Calculated properties

We ran LAK ΔSCF on r2SCAN geometries on a Zn atom (neighbours O at 1.94, 1.97 and 2.09 Å; H at 1.66 Å; nearest metal Zn at 2.46 Å; 1.66 Å from the defect) at interstitial H (charge -1; as H on metal; nearest metals Zn at 1.7 Å, Zn at 1.7 Å, Zn at 2.6 Å, In at 2.6 Å and In at 3.3 Å) in amorphous In-Zn-O with In:Zn = 1:5 (remark: not checked against measurements; a learned potential made the glass; usually not the lowest form at this charge; without the cell's charged background, about 0.2 eV higher per unit of positive charge) and found that its core-level Zn 2p binding-energy shift (relative to its element's mean in the defect-free film) is 0.46 eV.